First-principles data

HSE06 run on Nb3TaAg4O12 [No. 229] finished: ΔEf = -1.96 eV per atom